Task: estimate the rev-vdW-DF2 on r²SCAN+rVV10 geometries result for the reaction Si-O + HCl → Si-Cl + H-O of one molecule with one Si-O bond in compacted SiO2 glass (one bond selected for low ETS, r = 1.65 Å, CN(attacked Si) = 4 O, CN(leaving O) = 2 Si, θ(Si–O–Si) = 116°) (remark: not checked against measurements; the glass is a bond-switching model).
Answer: initial-state energy (molecule next to the bond) referenced to the free gas and the bare glass -0.34 eV

Task: estimate the r²SCAN on r²SCAN+rVV10 geometries result for the reaction Si-O + HBr → Si-Br + H-O of one molecule with one Si-O bond in Si4O5N2 in non-crystalline form (for one representative 1.64 Å Si–O bond, attacked Si coordinated by 3 O and 1 N, leaving O by 2 Si, Si–O–Si angle 117°) (remark: not checked against measurements; a learned potential made the glass).
Answer: initial-state energy (molecule next to the bond) referenced to the free gas and the bare glass 1.71 eV

Task: estimate the rev-vdW-DF2 on r²SCAN+rVV10 geometries result for the reaction Nb-O + NH3 → Nb-NH2 + H-O of one molecule with one Nb-O bond in Nb2O5 in non-crystalline form (scission of a representative 2 Å bond, with 6 O around the attacked niobium and 2 Nb subtending 148° at the leaving oxygen) (remark: not checked against measurements; a learned potential made the glass; other bonds change too; the search is unsure in glasses with a metal).
Answer: initial-state energy (molecule next to the bond) referenced to the free gas and the bare glass -0.81 eV

Q: What does rev-vdW-DF2 on r²SCAN+rVV10 geometries give for the reaction Ca-O + NH3 → Ca-NH2 + H-O of one molecule with one Ca-O bond in CaMgSi2O6 in non-crystalline form (one 2.44 Å bond picked as representative, attacked Ca with 5 O and leaving O with 1 Si + 1 Mg + 2 Ca at 90°/95°/123° to the bond) (remark: not checked against measurements; a learned potential made the glass; the search is unsure in glasses with a metal)?
A: The initial-state energy (molecule next to the bond) referenced to the free gas and the bare glass is 0.49 eV.

Task: estimate the rev-vdW-DF2 on r²SCAN+rVV10 geometries result for the reaction Zn-O + NH3 → Zn-NH2 + H-O of one molecule with one Zn-O bond in ZnSnO3 in non-crystalline form (one site picked for a low TS, d(Zn–O) = 2.01 Å, CN(attacked Zn) = 4 O, CN(leaving O) = 2 Sn + 1 Zn, angles to the bond at O = 98°, 132°) (remark: not checked against measurements; a learned potential made the glass; other bonds change too; the search is unsure in glasses with a metal; the energy may include a settling of the glass).
Answer: initial-state energy (molecule next to the bond) referenced to the free gas and the bare glass 0.56 eV

Task: estimate the r²SCAN on r²SCAN+rVV10 geometries result for the reaction Si-Si + NH3 → Si-NH2 + H-Si of one molecule with one Si-Si bond in amorphous SiOₓ with x = 1.75 (modelled as Si40O70) (at one 2.37 Å bond picked for a low transition state, with the attacked Si bonded to 3 O and 1 Si, and the leaving Si to 3 O and 1 Si at angles of 107°, 110° and 112° to the bond) (remark: not checked against measurements; the glass is a bond-switching model).
Answer: initial-state energy (molecule next to the bond) referenced to the free gas and the bare glass -0.44 eV

Q: What does r²SCAN on r²SCAN+rVV10 geometries give for the reaction Si-O + H2 → Si-H + H-O of one molecule with one Si-O bond in amorphous Al2SiO5 (at one 1.64 Å bond picked as typical, with the attacked Si bonded to 4 O, and the leaving O to 1 Si and 2 Al at angles of 128° and 132° to the bond) (remark: not checked against measurements; a learned potential made the glass; the search is unsure in glasses with a metal)?
A: The initial-state energy (molecule next to the bond) referenced to the free gas and the bare glass is 0.20 eV.

Q: What does PBE0-D3(BJ) on r²SCAN+rVV10 geometries give for the reaction Si-O + CH3OH → Si-OCH3 + H-O of one molecule with one Si-O bond in amorphous SiOCN containing 11 atomic percent hydrogen (modeled as Si40O40N18C10H14) (for one representative 1.6 Å Si–O bond, attacked Si coordinated by 3 O and 1 C, leaving O by 2 Si, Si–O–Si angle 120°) (remark: not checked against measurements; the glass is a bond-switching model)?
A: The initial-state energy (molecule next to the bond) referenced to the free gas and the bare glass is -0.80 eV.

Task: estimate the r²SCAN on r²SCAN+rVV10 geometries result for the reaction Si-O + CH3OH → Si-OCH3 + H-O of one molecule with one Si-O bond in OH-containing amorphous SiO2 (OH/Si molar ratio 1/6, cell composition Si36O75H6) (one bond selected for low ETS, r = 1.63 Å, CN(attacked Si) = 4 O, CN(leaving O) = 2 Si, θ(Si–O–Si) = 138°) (remark: not checked against measurements; the glass is a bond-switching model).
Answer: initial-state energy (molecule next to the bond) referenced to the free gas and the bare glass -0.29 eV

Q: What does r²SCAN on r²SCAN+rVV10 geometries give for the reaction Al-N + H2S → Al-SH + H-N of one molecule with one Al-N bond in AlN in non-crystalline form (at one 1.81 Å bond picked for a low transition state and for a low product, with the attacked Al bonded to 4 N, and the leaving N to 4 Al at angles of 86°, 109° and 126° to the bond) (remark: not checked against measurements; a learned potential made the glass; other bonds change too; the search is unsure in glasses with a metal)?
A: The initial-state energy (molecule next to the bond) referenced to the free gas and the bare glass is 1.70 eV.

Task: estimate the rev-vdW-DF2 on r²SCAN+rVV10 geometries result for the reaction Si-N + HBr → Si-Br + H-N of one molecule with one Si-N bond in amorphous SiBCN containing 8 atomic percent hydrogen (modeled as Si28B24N54C8H10) (cleavage of one typical 1.67 Å bond between the attacked Si (bonded to 3 N, 1 C) and N (bonded to 3 Si, at 124° and 140° to the cleaved bond)) (remark: not checked against measurements; the glass is a bond-switching model; other bonds change too; this glass's gap and easiest reactions may be those of defects).
Answer: initial-state energy (molecule next to the bond) referenced to the free gas and the bare glass 6.18 eV